Compound  Symmetry  System  Theory  Remark  Magnetic moment [Bohr magnetons per atom]
ZnVO3 (001) surface  #62  10.1 Å thin film  HSE06  -  0.20
Co2ZnAl3 (101) surface  #123  10.9 Å thin film  TASK  -  0.23
Ba2CaRuO6  #225  -  LDA  not the ground state  0.08
ScHfSn  -  (100) film, about 8 Å thick ({110} on the underlying tetragonal axes), with Ti for the outermost Sc  PBEsol  -  0.20
Fe2ZrSi2 (100) surface  #139  3.8 Å thin film  PBEsol  -  0.49
Co3Cu  #59  -  PBEsol  -  1.24
Co3AgCu2  #6  -  r2SCAN  -  0.93
Mn2V2Cr3Ru  #47  -  PBEsol  doubtful  0.22
SrMnF6 (11-20) surface  #166  10.7 Å thin film  HISS  -  0.38
Cs2InCrI3Cl3  #42  -  r2SCAN  -  0.30
Mn3Ir  #221  -  LDA  doubtful  0.00
Ti4VPd3  P4/mmm  (110) surface, 10.2 Å film  r2SCAN  doubtful  0.41
AlB2-type CrB2  P6/mmm  (10-11) surface, 3.9 Å film  TM  -  0.27
LaPrSc2Pt4Ge4  #12  -  PBEsol  -  0.17
Cs2LiCrBr6 (10-10) surface  #164  6.4 Å thin film  PBEsol+SOC  -  0.30
Ti2FeCoSb2 (110) surface  #122  4.1 Å thin film  WC  -  0.13